At the LAK level, the (001) face of TiO2(B) [C2/m, #12] (12.7 Å film) shows an E_vac − E_CBM of 4.28 eV. Experimentally, TiO2 (rutile, P42/mnm) has an electron affinity of 3.9 eV (approximate).

According to DFT-LDA, a Ga substitutional on Ti (Ga(Ti)) in TiSiO4 [Cmmm, #65] (1 in 4) has a unit-cell parameter a of 6.177 Å, a unit-cell parameter b of 6.240 Å, a c lattice constant of 2.769 Å, an average distance from the impurity site to the 6 nearest atoms of 1.952 Å and a per-atom volume change ΔV/V_0 of -0.322 %.

At the PBEsol+SOC level, Sb substituting for Pb in rock-salt PbTe [Fm-3m] (25% Sb) shows a calculated HOMO-LUMO gap of 0.000 eV.

At the MS2 level, HfO2(001) surface [Pbca, #61] (15.1 Å film) (remark: doubtful: it includes the strain energy of another functional's geometry) shows a surface energy per unit area of 1.85 J/m^2.

According to r2SCAN+D3(BJ)-ATM, a S substitutional on Se (S(Se)) in β-InSe (1 in 16) (remark: doubtful: it includes the strain energy of another functional's geometry) has an energy of substitution of -0.15 eV.

At the PET-MAD-S 1.6 (machine-learned potential) level, a neutral Nb-on-Hf antisite in HfNbCN [R3m] (28-atom cell, from the pure elements) shows a formation energy of 1.19 eV.

According to PET-OMat-S (machine-learned potential), 2H-GaSb(11-20) surface (8.6 Å film) has a surface energy per unit area of 0.40 J/m^2.

At the WC level, W2As3 [C2/m] shows a density of states within about 0.4 eV of the Fermi energy of 0.408 states/eV per atom.

According to GGA-PBEsol, a P substitutional on C (P(C)) in Ti2CO [R-3m, #166] (1 in 7) has a density of states within about 0.4 eV of the Fermi energy of 0.429 states/eV per atom.

At the GGA-PBE level, NiPdGe2(100) surface [Pmn2_1, #31] (3.5 Å film) shows a work function Φ of 4.80 eV.

At the B3LYP level, ordered In0.5Sc0.5N [Cm, #8] shows a calculated maximum bandgap in the neighbourhood of the Fermi energy of 3.222 eV and a calculated HOMO-LUMO gap of 3.222 eV.

At the GGA-PBE level, PdFe(10-10) surface [R-3m, #166] (4.7 Å film) shows a magnetic moment of 1.67 μB/atom.

According to DFT-LDA, a slab model of the (110) surface of CoSi2 (about 8 Å thick) has a density of states within about 0.2 eV of the Fermi energy of 0.654 states/eV per atom.

At the GGA-PBE level, a S substitutional on N (S(N)) (site 5 of 5) in InSc3YN5 [R3m, #160] (1 in 20) shows a unit-cell parameter a of 3.310 Å, a c lattice constant of 40.23 Å, an average distance from the impurity site to the 6 nearest atoms of 2.460 Å and a per-atom volume change ΔV/V_0 of 2.341 %.

According to PBE+D3(BJ), ZB GaAs(110) surface (6.1 Å film) has an E_vac − E_CBM of 4.65 eV. As measured, it has an electron affinity of 4.07 eV (single crystal, (110) face, photoelectric threshold minus gap).

According to LDA+U, a neutral Mn vacancy (V(Mn)) in spinel Rh2MnO4 (28-atom cell) (remark: doubtful: the moment doesn't fit the electron count, so bands are partly filled on this k-mesh) has a total magnetic moment per cell of 5.205 μB and a max. atomic spin moment m_s of 4.555 μB.